Simulation summary

With PET-OMat-S (machine-learned potential), we obtain for orthorhombic Ag2Cu2Pd5Sn3 in No. 44 (+2.4% uniaxial strain along [001]) a volume of 17 Å³ per atom.